First-principles data

Q: What does r²SCAN on HSE06 geometries give for Ir_Si in β-Si3N4 (charge 0, spin 1/2, about Cs symmetry, nucleus: Ir with 5 N at 1.86 to 2.49 Å, part of the defect and with the most spin) (remark: transition-metal guests' couplings missed their lab check; the orbital term is left out, and may be large; the isotropic part lacks core polarization; in a test radical the isotropic part was over 25% off the all-electron value)?
A: The anisotropic ¹⁹³Ir hyperfine constant b (A∥ = a + 2b) is 19.1 MHz.

Task: estimate the DD-PBE0 on HSE06 geometries result for Ir on Si's site in zinc-blende SiGe (space group F-43m) (an ordered alloy, charge 0, spin 1/2, about C3v symmetry, nucleus: Ir with 4 Ge at 2.38 to 2.39 Å, part of the defect and with the most spin) (remark: transition-metal guests' couplings missed their lab check; the orbital term is left out, and may be large; the isotropic part lacks core polarization).
Answer: anisotropic ¹⁹³Ir hyperfine constant b (A∥ = a + 2b) 21.5 MHz

Task: estimate the HSE06 result for Ir_Al in sapphire (Al2O3) (charge +2, spin 1, about C1 symmetry, nucleus: Ir with 6 O at 1.87 to 1.98 Å, part of the defect and with the most spin) (remark: transition-metal guests' couplings missed their lab check; the orbital term is left out, and may be large; the isotropic part lacks core polarization; in a test radical the isotropic part was over 25% off the all-electron value).
Answer: anisotropic ¹⁹³Ir hyperfine constant b (A∥ = a + 2b) 11.0 MHz

Task: estimate the PBEsol on HSE06 geometries result for interstitial Ir in 4H-SiC (space group P63mc) (4H polytype, charge 0, spin 1/2, about C1 symmetry, nucleus: Ir with 3 C at 1.93 to 2.15 Å and 5 Si at 2.14 to 2.60 Å, part of the defect, 1.93 Å from the atom with the most spin) (remark: transition-metal guests' couplings missed their lab check; the orbital term is left out, and may be large; the isotropic part lacks core polarization).
Answer: anisotropic ¹⁹³Ir hyperfine constant b (A∥ = a + 2b) -9.66 MHz